Computed values

o-Hf0.5Zr0.5O2 layer with a TiN(111) electrode on each side, model's 2 Zr atoms bonded to eight O in the orthorhombic Hf0.5Zr0.5O2 in a stack
functional: PBEsol on r²SCAN geometries
remark: atoms' shifts narrowly missed their lab check; one small model of the interface; the stack's own moments are left out; the shift's zero is unsure by a few tenths of an eV
mean initial-state Zr 3d binding-energy shift (relative to the mean line 3 to 5.5 Å from the metal in the orthorhombic Hf0.5Zr0.5O2): 0.02 eV
lowest initial-state Zr 3d binding-energy shift (relative to the mean line 3 to 5.5 Å from the metal in the orthorhombic Hf0.5Zr0.5O2): 0.00 eV
highest initial-state Zr 3d binding-energy shift (relative to the mean line 3 to 5.5 Å from the metal in the orthorhombic Hf0.5Zr0.5O2): 0.03 eV

amorphous ZrO2 MIM capacitor with Pt(111) electrodes, model's 3 Zr atoms bonded to eight O in the amorphous ZrO2 in a stack
functional: PBEsol on r²SCAN geometries
remark: atoms' shifts narrowly missed their lab check; one small model of the interface; the shift's zero is unsure by a few tenths of an eV
site-averaged initial-state Zr 3d XPS shift relative to the mean line 3 to 5.5 Å away from the metal in amorphous ZrO2: -0.27 eV
min. initial-state Zr 3d BE shift vs. the mean BE in a-ZrO2, 3–5.5 Å from the metal: -0.50 eV
maximum initial-state contribution to the Zr 3d binding-energy shift, measured from the mean line 3 to 5.5 Å into the amorphous ZrO2 from the metal: 0.16 eV

a-ZrO2/a-Al2O3 stack, model's 2 Zr atoms bonded to five O in the amorphous ZrO2 in a stack
functional: PBEsol on HSE06 geometries
remark: atoms' shifts narrowly missed their lab check; one small model of the interface
average initial-state Zr 3d core-level shift relative to the mean binding energy inside the amorphous ZrO2: -0.29 eV
lowest initial-state shift ΔEB of the Zr 3d level relative to its mean in the interior of the amorphous ZrO2: -0.33 eV
maximum Zr 3d binding-energy shift in the initial-state approximation, referenced to the mean in the amorphous ZrO2 interior: -0.24 eV

orthorhombic Hf0.5Zr0.5O2 sandwiched between W(001) electrodes, model's 2 Zr atoms bonded to five O and one W in the orthorhombic Hf0.5Zr0.5O2 in a stack
functional: PBEsol on r²SCAN geometries
remark: atoms' shifts narrowly missed their lab check; one small model of the interface; the shift's zero is unsure by a few tenths of an eV
mean initial-state Zr 3d binding-energy shift (relative to the mean line 3 to 5.5 Å from the metal in the orthorhombic Hf0.5Zr0.5O2): -0.47 eV
lowest initial-state Zr 3d binding-energy shift (relative to the mean line 3 to 5.5 Å from the metal in the orthorhombic Hf0.5Zr0.5O2): -0.70 eV
highest initial-state Zr 3d binding-energy shift (relative to the mean line 3 to 5.5 Å from the metal in the orthorhombic Hf0.5Zr0.5O2): -0.24 eV

amorphous ZrO2 between TiN(001) electrodes with 5.2 more O per nm², model's 3 Zr atoms bonded to six O and one N in the amorphous ZrO2 in a stack
functional: PBEsol on r²SCAN geometries
remark: atoms' shifts narrowly missed their lab check; one small model of the interface; the shift's zero is unsure by a few tenths of an eV
site-averaged initial-state Zr 3d XPS shift relative to the mean line 3 to 5.5 Å away from the metal in amorphous ZrO2: 0.22 eV
min. initial-state Zr 3d BE shift vs. the mean BE in a-ZrO2, 3–5.5 Å from the metal: 0.17 eV
maximum initial-state contribution to the Zr 3d binding-energy shift, measured from the mean line 3 to 5.5 Å into the amorphous ZrO2 from the metal: 0.27 eV